First-principles data

According to GGA-PBEsol, Sr2CdIn3 (space group Cm) has a density of states within about 0.2 eV of the Fermi energy of 0.376 states/eV per atom, a VRH shear modulus G of 26.20 GPa, a polycrystalline Young's modulus (Hill) of 64.64 GPa, a Drude plasma energy ħω_p averaged over directions of 3.172 eV, an orientationally averaged ρλ figure of merit of 27.65 10⁻¹⁶ Ω m² and a Poisson's ratio (Hill) of 0.234.
According to GGA-PBEsol, CuSSeTl (space group I2_12_12_1) has a lowest zone-center optical phonon frequency (negative if imaginary) of 48.68 cm⁻¹.